First-principles data

DFT-HSE06 run on Zn3Pt (I4/mmm, no. 139) finished: calculated band gap = 0.00 eV